compound  case  method  remark  log10 of the rate constant of the reaction from the adsorbed state in s⁻¹ (250 °C)
amorphous SiO2 surface with an OH density of 4.1 nm⁻²  reaction O-[C3H9Si]* + Ru(EtCp)2 → O-Ru(EtCp)* + [C3H9Si]EtCp (Ru(EtCp)2 = bis(ethylcyclopentadienyl)ruthenium) at a full inhibitor layer of hexamethyldisilazane (bound by SiMe3(NHSiMe3) + H* → SiC3H9* + SiC3H11N; 2.8 per nm²), less one molecule per cell,, in-plane cell area 1.45 nm², pressure of the gas 10 Pa  transition-state theory on HSE06-D3(BJ)//r2SCAN+rVV10  not checked against measurements; a higher saddle may lie on the way; from a constrained structure, not a true saddle; one patch of a glass that a learned potential made; the slab has a lower form; with estimated vibrations  -28.7